Computed values

Compound, Symmetry, Case, Theory, Remark, Result, observed
InGa4AsSb4, R3m, -, DFT (PBEsol), -, cell volume per atom 28.5 Å³ per atom, -
GaAl₂BAs₄, R3m, "neutral Al-on-As antisite (Al_{As}) (next to 1 Al and 3 B), 32-atom cell", r2SCAN meta-GGA, "doubtful: the moment doesn't fit the electron count, so bands are partly filled on this k-mesh", calculated E_LUMO − E_HOMO 0.000 eV, -
WV₃Se₈, Cm, "sheet, 2 layers", r2SCAN+D3(BJ), -, net magnetic moment μ 0.23 μB per atom, -
CaPdSeO₆, P312, -, MACE-MPA-0 (machine-learned potential), -, E_f -1.31 eV/atom, -
chalcopyrite AgAlSe₂, I4̄2d, -, r2SCAN meta-GGA, -, bulk elastic modulus 60 GPa, -
RbMnVCl₆ (112̄0), P312, 6.3 Å film, SevenNet-l3i5 (machine-learned potential), -, specific surface energy 0.12 J m⁻², -
Si₂C, I4₁/amd, -, r2SCAN meta-GGA, -, a 3.312 Å; c-axis lattice parameter 14.32 Å, -
RaHfO₃, Pm3̄m, "K on the Ra site (K_{Ra}), 1 in 8", r2SCAN meta-GGA, -, a 4.198 Å; mean dopant–neighbour distance over the 12 closest atoms 2.991 Å; ΔV/V (per-atom volumes) -0.532 %, -
Pb₂CdS₃, P3̄m1, "Te on the S site (Te_{S}) (next to 3 Cd and 3 Pb), 1 in 27", DD-r2SCANH, -, calculated max. energy gap near EF 1.415 eV; calculated E_LUMO − E_HOMO 1.415 eV, -
Ca₈Sb₅Te, I4̄, "neutral missing Sb atom (v_{Sb}) (site 1 of 2), 28-atom cell", r2SCAN meta-GGA, -, average outward displacement of the defect's nearest neighbors 0.126 Å; maximum host-atom displacement Δr_max 0.185 Å, -
Sr3Al2Ge4, C2/m, "(110) surface, 7.9 Å film", DFT (PBEsol), -, specific surface energy 0.83 J m⁻², -
SiGe₃S₈, P1, -, r2SCAN+D3(BJ), -, bulk elastic modulus 17 GPa, -
CoPtNi₂ (100), I4/mmm, 7.2 Å film, DFT (PBEsol), -, density of states within about 0.2 eV of the Fermi energy 1.480 states/eV per atom; near-EF spin polarization -74.68 %; largest atomic spin magnetic moment 1.988 Bohr magnetons, -
ScO₂ (010), C2/m, 6.7 Å film, r2SCAN+D3(BJ), -, E_vac − E_VBM 4.97 eV, -
Ba₃SrCa₂ (110), P4/mmm, 6.6 Å film, DFT (PBEsol), -, specific surface energy 0.38 J m⁻², -
LaPtGeSi (010), P2₁/m, 13.0 Å film, r2SCAN+D3(BJ)-ATM+SOC, doubtful: it includes the strain energy of another functional's geometry, specific surface energy 1.36 J m⁻², -
Nb₂Sn, I4/mmm, "neutral missing Nb atom (v_{Nb}), 27-atom cell, Nb-rich", r2SCAN meta-GGA, -, defect formation energy 2.18 eV, -
Re₂STe₃, P1̄, "sheet, 1 layer", rVV10, doubtful: two programs disagree under rVV10, reciprocal of the direction-averaged inverse hole effective mass 1.129 m_0, -
HfZrS4, C2/c, "neutral Zr vacancy, 36-atom cell, from the pure elements", PET-OMat-S+D3(BJ) (machine-learned potential), -, defect formation energy 8.16 eV, -
Ba8Au2P, C2/m, "(001) surface, 14.8 Å film", r2SCAN meta-GGA, -, specific surface energy 0.34 J m⁻², -
Al₃GaBi₄S₈, P1̄, -, MACE-MPA-0 (machine-learned potential), -, aggregate shear-wave velocity VS 2.110 km/s; ΘD (elastic) 249.6 K, -
HfPd₁₄Ag, P4/mmm, -, mBEEF, -, density of states within about 0.4 eV of the Fermi energy 1.060 states/eV per atom, -
La2WO6, Pmn21, "(100) surface, 11.0 Å film", r2SCAN meta-GGA, -, E_vac − E_VBM 7.13 eV, -
KRhSe₂ (101̄0), P3̄m1, 6.6 Å film, optB88-vdW, doubtful: it includes the strain energy of another functional's geometry, specific surface energy 0.69 J m⁻², -
BaNb₄O₆, Cmmm, "Sb on the Nb site (Sb_{Nb}) (5-fold site), 1 in 12", HSE12s, -, density of states within about 0.4 eV of the Fermi energy 0.177 states/eV per atom, -
rhombohedral LaGaO₃, -, "Al on the Ga site (Al_{Ga}), 1 in 8", r2SCAN+rVV10, -, calculated max. energy gap near EF 4.797 eV; calculated E_LUMO − E_HOMO 4.797 eV, "undoped LaGaO3 (orthorhombic perovskite, Pnma): band gap 4.4 eV"
W₃Se₃S₂Te, Cm, -, PET-OMat-S+D3(BJ) (machine-learned potential), -, E_f -0.59 eV/atom, -
Cr4Ga, I4/m, -, OFR2, doubtful: it includes the strain energy of another functional's geometry, E_f 0.02 eV/atom, -
CuBiS2, Fdd2, "(100) surface, 5.7 Å film", r2SCAN meta-GGA, -, electron affinity χ 4.82 eV, -
TiTe, I4₁md, "neutral interstitial Te (Teᵢ), 36-atom cell, Te-rich", DFT (PBEsol), -, defect formation energy 5.41 eV, -
Sc₃CoCu₂ (010), Cmmm, 13.4 Å film, r2SCAN meta-GGA, doubtful, largest atomic spin magnetic moment 1.083 Bohr magnetons, -
LiF2H, R-3m, "(10-10) surface, 5.2 Å film", HSE06 hybrid DFT, -, calculated Eg 8.32 eV, -